Computed values

We ran OFR2 on AlWNb6 (Pm-3, No. 200) and found that its density of states within about 0.4 eV of the Fermi level is 0.826 states/eV per atom.

We ran r²SCAN on a neutral Zn monovacancy in AlZnFe2 (P4/mmm, No. 123) (32-atom supercell) and found that its mean outward shift of the defect site's first shell of neighbours is -0.057 Å and its largest shift of a host atom is 0.241 Å.